Computed values

r2SCAN gives CaHf7O15 in P-1, #2 a field gradient Vzz (Ca) of -3.04 ×10²¹ V/m², a field gradient's asymmetry (Ca) of 0.60, a quadrupole coupling size (Ca) of 2.99 MHz and a highest NQR line (Ca) of 0.618 MHz.
r2SCAN+U gives Ac2CuRuO6 in I4/m, #87 a field gradient Vzz (Cu) of -17.1 ×10²¹ V/m², a field gradient's asymmetry (Cu) of 0.00, a quadrupole coupling size (Cu) of 91.0 MHz, a highest NQR line (Cu) of 45.5 MHz, a field gradient Vzz (Ac) of -34.8 ×10²¹ V/m² and a field gradient's asymmetry (Ac) of 0.00.
r2SCAN+rVV10 predicts that InIrBr6 in C2 has a field gradient Vzz (In) of 3.13 ×10²¹ V/m², a field gradient's asymmetry (In) of 0.22, a quadrupole coupling size (In) of 58.4 MHz and a highest NQR line (In) of 9.70 MHz.
r2SCAN gives NaCaDyF6 in P3 a field gradient Vzz (Na) of 1.52 ×10²¹ V/m², a field gradient's asymmetry (Na) of 0.00, a quadrupole coupling size (Na) of 3.82 MHz, a highest NQR line (Na) of 1.91 MHz, a field gradient Vzz (Ca) of -0.38 ×10²¹ V/m² and a field gradient's asymmetry (Ca) of 0.00.
r2SCAN predicts that MgAg3Al2 in P4/mmm, #123 has a field gradient Vzz (Mg) of 0.36 ×10²¹ V/m², a field gradient's asymmetry (Mg) of 0.00, a quadrupole coupling size (Mg) of 1.73 MHz, a highest NQR line (Mg) of 0.518 MHz, a field gradient Vzz (Al) of -0.42 ×10²¹ V/m² and a field gradient's asymmetry (Al) of 0.00.
r2SCAN+U predicts that Ag2Cu2F5 in Imma, #74 has a field gradient Vzz (Ag) of -4.47 ×10²¹ V/m² and a field gradient's asymmetry (Ag) of 0.96.
r2SCAN predicts that KCa(CO3)2 in C2/c, #15 has a field gradient Vzz (K) of -0.81 ×10²¹ V/m², a field gradient's asymmetry (K) of 0.08, a quadrupole coupling size (K) of 1.18 MHz, a highest NQR line (K) of 0.591 MHz, a field gradient Vzz (Ca) of -1.58 ×10²¹ V/m² and a field gradient's asymmetry (Ca) of 0.01.
r2SCAN+rVV10 gives Cs2HgNpCl6 in Pmmn, #59 a field gradient Vzz (Cs) of 4.80 ×10²¹ V/m², a field gradient's asymmetry (Cs) of 0.37, a quadrupole coupling size (Cs) of 0.398 MHz and a highest NQR line (Cs) of 0.084 MHz.
r2SCAN+rVV10 gives C17H6F4I2N2O in P-1, #2 a field gradient Vzz (O) of -17.0 ×10²¹ V/m², a field gradient's asymmetry (O) of 0.28, a quadrupole coupling size (O) of 10.5 MHz and a highest NQR line (O) of 3.11 MHz.
r2SCAN gives K2NaIrF6 in Fm-3m a field gradient Vzz (K) of 0.00 ×10²¹ V/m², a field gradient Vzz (Na) of 0.00 ×10²¹ V/m², a field gradient Vzz (Ir) of 0.00 ×10²¹ V/m², a field gradient Vzz (F) of 14.3 ×10²¹ V/m² and a field gradient's asymmetry (F) of 0.00.
r2SCAN predicts that Zr2Ni2Cu in P4/mbm, #127 has a field gradient Vzz (Zr) of -3.38 ×10²¹ V/m², a field gradient's asymmetry (Zr) of 0.53, a quadrupole coupling size (Zr) of 14.4 MHz, a highest NQR line (Zr) of 4.11 MHz, a field gradient Vzz (Ni) of 6.53 ×10²¹ V/m² and a field gradient's asymmetry (Ni) of 0.30.
r2SCAN gives TlGeF5 in C2/c, #15 a field gradient Vzz (Tl) of -0.98 ×10²¹ V/m², a field gradient's asymmetry (Tl) of 0.96, a field gradient Vzz (Ge) of 15.6 ×10²¹ V/m², a field gradient's asymmetry (Ge) of 0.03, a quadrupole coupling size (Ge) of 73.9 MHz and a highest NQR line (Ge) of 12.3 MHz.